## o-hafnium oxide (Pca21, no. 29), La substituting for Hf neighboring Ta substituting for Hf, charge -1, spin 1/2, about C1 symmetry, nucleus: Hf with 7 O at 2.04 to 2.24 Å, 3.51 Å from the atom with the most spin
hybrid DFT (HSE06) results
remark: hardly checked against measurements for such a metal; the electron may be partly the host's own; the isotropic part lacks core polarization
hafnium-177 hyperfine interaction tensor eigenvalue closest to zero: 17.7 MHz
¹⁷⁷Hf principal hyperfine coupling constant (middle by magnitude): 18.4 MHz
largest-magnitude principal value of the ¹⁷⁷Hf hyperfine tensor: 20.2 MHz